DFT results

Calculations on C7H7NO6Zn [C2/c] with r²SCAN+rVV10 yield a N 2p electron count per atom (filled states) of 3.7, a normalized first moment of the occupied N 2p projected density of states about the VBM of -4.24 eV, a H 1s electron count per atom (filled states) of 0.5, a normalized first moment of the occupied H 1s projected density of states about the VBM of -6.34 eV, a Zn 3d electron count per atom (filled states) of 10 and a normalized first moment of the occupied Zn 3d projected density of states about the VBM of -3.73 eV.

Calculations on Zr5NbN6 [C2/m] with r2SCAN yield a Zr 4d electron count per atom (filled states) of 2.4, a barycentre of the filled part of the Zr 4d band referenced to the Fermi energy of -4.54 eV, a Nb 4d electron count per atom (filled states) of 3.7, a barycentre of the filled part of the Nb 4d band referenced to the Fermi energy of -3.44 eV, a N 2p electron count per atom (filled states) of 4.1 and a barycentre of the filled part of the N 2p band referenced to the Fermi energy of -5.48 eV.

Calculations on LaAg4Zn2 [I4/mmm] with r2SCAN yield a La 5d electron count per atom (filled states) of 2.6, a barycentre of the filled part of the La 5d band referenced to the Fermi energy of -2.49 eV, a La 4f electron count per atom (filled states) of 0.2, a barycentre of the filled part of the La 4f band referenced to the Fermi energy of -2.40 eV, an Ag 4d electron count per atom (filled states) of 9.8 and a barycentre of the filled part of the Ag 4d band referenced to the Fermi energy of -5.22 eV.

Calculations on ScMnC2 [P63/mmc] with r2SCAN yield a Sc 3d electron count per atom (filled states) of 1.8, a barycentre of the filled part of the Sc 3d band referenced to the Fermi energy of -3.32 eV, a Mn 3d electron count per atom (filled states) of 5.6, a barycentre of the filled part of the Mn 3d band referenced to the Fermi energy of -2.98 eV, a C 2p electron count per atom (filled states) of 3.4 and a barycentre of the filled part of the C 2p band referenced to the Fermi energy of -5.12 eV.

With r2SCAN, we obtain for LaHfTaIr2 [I-4m2] a Ta 5d electron count per atom (filled states) of 3.9, a barycentre of the filled part of the Ta 5d band referenced to the Fermi energy of -2.65 eV, an Ir 5d electron count per atom (filled states) of 7.9 and a barycentre of the filled part of the Ir 5d band referenced to the Fermi energy of -3.44 eV.

Calculations on La4SnBi2 [I-42d] with r²SCAN+rVV10 yield a Sn 5p electron count per atom (filled states) of 3.0, a barycentre of the filled part of the Sn 5p band referenced to the Fermi energy of -1.60 eV, a Bi 6s electron count per atom (filled states) of 1.6, a barycentre of the filled part of the Bi 6s band referenced to the Fermi energy of -10.89 eV, a Bi 6p electron count per atom (filled states) of 3.6 and a barycentre of the filled part of the Bi 6p band referenced to the Fermi energy of -2.48 eV.

With r²SCAN+U, we obtain for FeTiF6 [C2] a Fe 3d electron count per atom (filled states) of 6.1, a normalized first moment of the occupied Fe 3d projected density of states about the VBM of -3.38 eV, a Ti 3d electron count per atom (filled states) of 1.7, a normalized first moment of the occupied Ti 3d projected density of states about the VBM of -6.36 eV, a F 2p electron count per atom (filled states) of 5.6 and a normalized first moment of the occupied F 2p projected density of states about the VBM of -5.29 eV.

With r2SCAN, we obtain for SrLaPt8B2 [P6/mmm] a B 2p electron count per atom (filled states) of 2.5 and a barycentre of the filled part of the B 2p band referenced to the Fermi energy of -5.23 eV.

Calculations on Ti2FeGe2 [C2/m] with r2SCAN yield a Ge 4p electron count per atom (filled states) of 3.2 and a barycentre of the filled part of the Ge 4p band referenced to the Fermi energy of -3.68 eV.

Calculations on Rb3SrPu2O9 [Cm] with r²SCAN+U yield a Rb 4p electron count per atom (filled states) of 5.9, a normalized first moment of the occupied Rb 4p projected density of states about the VBM of -9.55 eV, a Pu 6d electron count per atom (filled states) of 1.7, a normalized first moment of the occupied Pu 6d projected density of states about the VBM of -3.56 eV, a Pu 5f electron count per atom (filled states) of 4.7 and a normalized first moment of the occupied Pu 5f projected density of states about the VBM of -2.38 eV.

Calculations on BaSi2O5 [C2/c] with r2SCAN yield a Ba 5p electron count per atom (filled states) of 5.9, a normalized first moment of the occupied Ba 5p projected density of states about the VBM of -9.88 eV, a Si 3p electron count per atom (filled states) of 0.9, a normalized first moment of the occupied Si 3p projected density of states about the VBM of -4.45 eV, an O 2p electron count per atom (filled states) of 5.2 and a normalized first moment of the occupied O 2p projected density of states about the VBM of -2.45 eV.

With r2SCAN, we obtain for Ti4GaAlC2 [P-6m2] a Ti 3d electron count per atom (filled states) of 2.8, a barycentre of the filled part of the Ti 3d band referenced to the Fermi energy of -2.23 eV, a Ga 4s electron count per atom (filled states) of 1.2, a barycentre of the filled part of the Ga 4s band referenced to the Fermi energy of -5.83 eV, a Ga 4p electron count per atom (filled states) of 2.3 and a barycentre of the filled part of the Ga 4p band referenced to the Fermi energy of -2.47 eV.

With r2SCAN, we obtain for La2NiGa4Sn2 [I4/mmm] a Ga 4s electron count per atom (filled states) of 1.2, a barycentre of the filled part of the Ga 4s band referenced to the Fermi energy of -6.05 eV, a Ga 4p electron count per atom (filled states) of 1.9, a barycentre of the filled part of the Ga 4p band referenced to the Fermi energy of -3.08 eV, a Sn 5s electron count per atom (filled states) of 1.3 and a barycentre of the filled part of the Sn 5s band referenced to the Fermi energy of -7.58 eV.

With r2SCAN, we obtain for RhZnAl3 [P21/c] a Rh 4d electron count per atom (filled states) of 8.5, a barycentre of the filled part of the Rh 4d band referenced to the Fermi energy of -3.46 eV, a Zn 3d electron count per atom (filled states) of 9.9, a barycentre of the filled part of the Zn 3d band referenced to the Fermi energy of -8.20 eV, an Al 3p electron count per atom (filled states) of 2.4 and a barycentre of the filled part of the Al 3p band referenced to the Fermi energy of -4.37 eV.

Calculations on cubic double perovskite Sr2ZnWO6 with r2SCAN yield a Zn 3d electron count per atom (filled states) of 9.9, a normalized first moment of the occupied Zn 3d projected density of states about the VBM of -3.98 eV, a W 5d electron count per atom (filled states) of 3.1, a normalized first moment of the occupied W 5d projected density of states about the VBM of -4.56 eV, an O 2p electron count per atom (filled states) of 5.1 and a normalized first moment of the occupied O 2p projected density of states about the VBM of -2.43 eV.

With r²SCAN+rVV10, we obtain for C8H8O3S [P21/c] a C 2p electron count per atom (filled states) of 2.9, a normalized first moment of the occupied C 2p projected density of states about the VBM of -4.51 eV, a H 1s electron count per atom (filled states) of 0.7, a normalized first moment of the occupied H 1s projected density of states about the VBM of -5.39 eV, an O 2p electron count per atom (filled states) of 4.7 and a normalized first moment of the occupied O 2p projected density of states about the VBM of -3.02 eV.

With r2SCAN, we obtain for stannite-type Cu2CdSnS4 a Sn 5p electron count per atom (filled states) of 2.0, a S 3p electron count per atom (filled states) of 4.9 and a normalized first moment of the occupied S 3p projected density of states about the VBM of -4.00 eV.

With r²SCAN+rVV10, we obtain for La3YSb3 [C2] a Sb 5s electron count per atom (filled states) of 1.5, a barycentre of the filled part of the Sb 5s band referenced to the Fermi energy of -9.40 eV, a Sb 5p electron count per atom (filled states) of 3.7 and a barycentre of the filled part of the Sb 5p band referenced to the Fermi energy of -2.68 eV.

With r2SCAN, we obtain for TlH3F4 [R-3c] a F 2p electron count per atom (filled states) of 5.6 and a normalized first moment of the occupied F 2p projected density of states about the VBM of -3.33 eV.

With r2SCAN, we obtain for LaGaPoO6 [P-31c] a Ga 4p electron count per atom (filled states) of 0.7, a normalized first moment of the occupied Ga 4p projected density of states about the VBM of -3.01 eV, a Po 6p electron count per atom (filled states) of 1.3, a normalized first moment of the occupied Po 6p projected density of states about the VBM of -4.22 eV, an O 2p electron count per atom (filled states) of 4.9 and a normalized first moment of the occupied O 2p projected density of states about the VBM of -1.66 eV.

With r2SCAN, we obtain for TiAgAl [Imma] a Ti 3d electron count per atom (filled states) of 2.8, a barycentre of the filled part of the Ti 3d band referenced to the Fermi energy of -1.24 eV, an Ag 4d electron count per atom (filled states) of 9.7, a barycentre of the filled part of the Ag 4d band referenced to the Fermi energy of -5.80 eV, an Al 3p electron count per atom (filled states) of 2.7 and a barycentre of the filled part of the Al 3p band referenced to the Fermi energy of -3.30 eV.

With r2SCAN, we obtain for TiW2Si6 [C222] a Ti 3d electron count per atom (filled states) of 3.3, a barycentre of the filled part of the Ti 3d band referenced to the Fermi energy of -2.38 eV, a W 5d electron count per atom (filled states) of 5.4, a barycentre of the filled part of the W 5d band referenced to the Fermi energy of -3.50 eV, a Si 3p electron count per atom (filled states) of 2.7 and a barycentre of the filled part of the Si 3p band referenced to the Fermi energy of -5.09 eV.

With r²SCAN+rVV10, we obtain for C16H21NOTi [P-1] a N 2p electron count per atom (filled states) of 3.7, a normalized first moment of the occupied N 2p projected density of states about the VBM of -4.20 eV, a H 1s electron count per atom (filled states) of 0.7, a normalized first moment of the occupied H 1s projected density of states about the VBM of -5.87 eV, a Ti 3d electron count per atom (filled states) of 2.3 and a normalized first moment of the occupied Ti 3d projected density of states about the VBM of -2.01 eV.

Calculations on MgZnSnSe4 [I-4] with r²SCAN+rVV10 yield a Zn 3d electron count per atom (filled states) of 10, a normalized first moment of the occupied Zn 3d projected density of states about the VBM of -6.14 eV, a Sn 5s electron count per atom (filled states) of 1.3, a normalized first moment of the occupied Sn 5s projected density of states about the VBM of -7.84 eV, a Sn 5p electron count per atom (filled states) of 2.1 and a Se 4p electron count per atom (filled states) of 4.9.